Calculated properties

Crystal & Space group & System & Theory & Result \\
\hline
GaAlO3 & Cm & +3% uniaxial strain along [100] & PBE & unit-cell edge length a 12.55 Å; lattice parameter b 2.987 Å; cell parameter along the c axis 5.743 Å; ρ 4.599 g/cm3; nearest-neighbor distance averaged over all atoms 1.847 Å; minimum first-shell coordination distance d_min of Al 1.790 Å \\
orthorhombic TiTaAl6 & Cmmm & (010) in-plane biaxial strain of -1.5% & LAK & N(E) within ~0.2 eV of E_F 0.242 states/eV per atom \\
hexagonal Ca3Ag3PAs2 & P-6 & - & PET-OMat-S (machine-learned potential) & C44 39.51 GPa; isotropic Poisson ratio (VRH) 0.245; longitudinal wave velocity of the polycrystalline aggregate 4.529 km/s; polycrystalline shear wave velocity 2.632 km/s; Θ_D (elastic) 313.6 K \\
rhombohedral ordered SnS1.75Se0.25 & R3m & - & MACE-MPA-0+D3(BJ) (machine-learned potential) & bulk modulus B 52 GPa \\